Simulation summary

rhombohedral BaBrPSr (R3m, rhombohedral), neutral vacant P site (Vac_P), periodic cell with 28 atoms | PBEsol (remark: doubtful) | net spin moment of the cell 0.123 μB | largest spin moment on one atom 0.002 μB
ZnMoO4, Li substituting for Zn in a sheet, 1 in 6 | HISS (remark: doubtful) | net spin moment of the cell 1 μB
orthorhombic MgO3V (Cmcm, orthorhombic), substitutional Mo on the vanadium site (Mo_V), site fraction 1/6 | BEEF-vdW | net spin moment of the cell 5.001 μB | largest spin moment on one atom 1.003 μB
ScInAl2N4 (Pmm2), Cd substituting for Al (site 1 of 2), 1 in 8 | mBJ | net spin moment of the cell 0.926 μB | largest spin moment on one atom 0.163 μB
orthorhombic ordered GaSe0.75S0.25 (Pmn21, orthorhombic), neutral vacant Ga site (Vac_Ga) (site 4 of 4), periodic cell with 32 atoms | LDA (remark: doubtful) | net spin moment of the cell 0.000 μB | largest spin moment on one atom 0.000 μB
NaNbO3 (R3c), neutral F interstitial, 40-atom cell | PBEsol | net spin moment of the cell 1 μB | largest spin moment on one atom 0.448 μB
tetragonal BaO3Sn (I4/mcm, tetragonal), substitutional N on the O site (N_O) (site 2 of 2), site fraction 1/18 | r²SCANh | net spin moment of the cell 1 μB | largest spin moment on one atom 0.596 μB
orthorhombic ordered In0.75Ga0.25P (I212121, orthorhombic), neutral vacant In site (Vac_In) (site 2 of 3), periodic cell with 32 atoms | HSEsol (remark: doubtful) | net spin moment of the cell 0.236 μB | largest spin moment on one atom 0.059 μB
SrV2O5 (Pmmn), Cr substituting for V, 1 in 8 | vdW-DF2 | net spin moment of the cell 0.998 μB | largest spin moment on one atom 1.827 μB
trigonal AcFeH6Na (P3m1, trigonal), neutral vacant H site (Vac_H) (site 1 of 2), periodic cell with 27 atoms | PBEsol | net spin moment of the cell 1 μB | largest spin moment on one atom 0.463 μB
Ag2BC11F10 (Cm), middle pair | rVV10 | net spin moment of the cell 0.000 μB | largest spin moment on one atom 0.163 μB
cubic In7Pt3 (Im-3m, cubic), substitutional Mn on the Pt site (Mn_Pt), site fraction 1/12 | r²SCAN+rVV10 (remark: doubtful) | net spin moment of the cell 3.435 μB
monoclinic InN4Sc2Y (P2/m, monoclinic), neutral vacant N site (Vac_N) (next to 2 In, 3 Sc and 1 Y), periodic cell with 32 atoms | r2SCAN (remark: doubtful) | net spin moment of the cell 0.375 μB | largest spin moment on one atom 0.040 μB
tetragonal Li4NpO5 (I4/m, tetragonal), neutral interstitial H atom (H_i), periodic cell with 30 atoms | TASK | net spin moment of the cell 4 μB | largest spin moment on one atom 2.158 μB
monoclinic ordered Mg0.75Cd0.125Zn0.125O (C2/m, monoclinic), neutral interstitial F atom (F_i), periodic cell with 32 atoms | BEEF-vdW | net spin moment of the cell 1 μB | largest spin moment on one atom 0.465 μB
YTl2InBr6 (R3), Pb substituting for In, 1 in 4 | r2SCAN | net spin moment of the cell 1 μB | largest spin moment on one atom 0.355 μB
GeS2 (P42/nmc), Bi substituting for Ge, 1 in 8 | HSE06+D3(BJ) (remark: doubtful) | net spin moment of the cell 0.500 μB | largest spin moment on one atom 0.106 μB
orthorhombic CdO3Ti (Pmc21, orthorhombic), neutral vacant Ti site (Vac_Ti), periodic cell with 40 atoms | LDA | net spin moment of the cell 4.001 μB | largest spin moment on one atom 0.640 μB
tetragonal BrClRbTl (P4/mmm, tetragonal), neutral interstitial Rb (Rb_i), periodic cell with 32 atoms | MS0 | net spin moment of the cell 0.994 μB | largest spin moment on one atom 0.079 μB
rhombohedral Ba2LaO6Ta (R-3, rhombohedral), substitutional Sc on the Ta site (Sc_Ta), site fraction 1/4 | r2SCAN | net spin moment of the cell 2 μB | largest spin moment on one atom 0.278 μB
Na2CaSnBr6 (R3), neutral Na vacancy (site 1 of 2), 30-atom cell | r2SCAN | net spin moment of the cell 1 μB | largest spin moment on one atom 0.267 μB
RhF3 (Fd-3m), neutral Rh vacancy, 32-atom cell | PBEsol | net spin moment of the cell 3 μB | largest spin moment on one atom 0.591 μB
orthorhombic GePt3Si2Ti3 (Imm2, orthorhombic), neutral vacant Ti site (Vac_Ti) (site 2 of 2), periodic cell with 36 atoms | r2SCAN | net spin moment of the cell 2 μB | largest spin moment on one atom 0.123 μB
rhombohedral Ag3BrSe3Te (R3m, rhombohedral), substitutional Sb on the Se site (Sb_Se), site fraction 1/12 | AM05 | net spin moment of the cell 1 μB | largest spin moment on one atom 0.213 μB
K2PtC6N6 (P-31m), As substituting for C, 1 in 18 | r²SCAN+D3(BJ) | net spin moment of the cell 1 μB | largest spin moment on one atom 0.531 μB
tetragonal ordered Ga0.25Al0.75P0.5As0.5 (P-4m2, tetragonal), neutral Al antisite on the As site (Al_As), periodic cell with 32 atoms | r2SCAN (remark: doubtful: the moment doesn't fit the electron count, so bands are partly filled on this k-mesh) | net spin moment of the cell 0.663 μB | largest spin moment on one atom 0.065 μB
LuBiO4 (C2/c), N substituting for O (3-fold site), 1 in 16 | LDA | net spin moment of the cell 1 μB | largest spin moment on one atom 0.535 μB
monoclinic O5SeU (P21/m, monoclinic), substitutional N on the O site (N_O) (site 1 of 3), site fraction 1/20 | r²SCAN+D3(BJ) | net spin moment of the cell 1 μB | largest spin moment on one atom 0.597 μB
tetragonal CrO6Sr2Ta (I4/m, tetragonal), neutral vacant O site (Vac_O) (4-fold site), periodic cell with 30 atoms | r²SCAN+rVV10 (remark: not the ground state) | net spin moment of the cell 9 μB | largest spin moment on one atom 2.821 μB
karrooite (MgO5Ti2), substitutional Cu on the Ti site (Cu_Ti), doped with 8.33% copper | r2SCAN | net spin moment of the cell 1 μB | largest spin moment on one atom 0.516 μB
tetragonal O2Si (I41/amd, tetragonal), substitutional N on the O site (N_O) (site 1 of 3), doped with 6.25% nitrogen | r2SCAN | net spin moment of the cell 1 μB | largest spin moment on one atom 0.607 μB
tetragonal AsF5Fr2O (I4mm, tetragonal), neutral vacant Fr site (Vac_Fr), periodic cell with 36 atoms | r2SCAN | net spin moment of the cell 1 μB | largest spin moment on one atom 0.266 μB